Computed values

r2SCAN with spin–orbit coupling + Boltzmann transport with a constant mean free path gives Y2BiO2 (I4/mmm) (r2SCAN structure) (remark: the same calculation in r2SCAN missed its lab check; may not be converged; so anisotropic that a polycrystal's value can lie far from the mean; numerically unsure, as it hardly conducts in one direction) an effective carrier density derived from the magnitude of the averaged Hall coefficient at 295 K of 0.941 ×10²² cm⁻³.
r2SCAN with spin–orbit coupling + Boltzmann transport with a constant mean free path predicts that L21 Ni2TaGa (r2SCAN structure) (remark: the same calculation in r2SCAN missed its lab check; the lattice has imaginary phonons at 295 K in one or more functionals) has an effective carrier density derived from the magnitude of the averaged Hall coefficient at 295 K of 2.18 ×10²² cm⁻³ and a Hall-effect mobility at 295 K per nm of carrier mean free path of 2.34 cm² V⁻¹ s⁻¹.